Calculated properties

| compound | space group | case | functional | result |
|---|---|---|---|---|
| Ba2SrSeO6 | R-3 | using the Ba2SrTeO6 cell parameters | PBEsol | average nearest-neighbour interatomic distance 2.122 Å; mean bond length between the Se site and its 6 nearest neighbours 1.850 Å |
| alpha-SnS | Pnma | +3% biaxial strain in the (001) plane, other dimensions held | HSE06 | average nearest-neighbour interatomic distance 2.605 Å; minimum first-shell distance around Sn 2.605 Å; longest Sn–neighbour distance in the first coordination sphere 2.675 Å |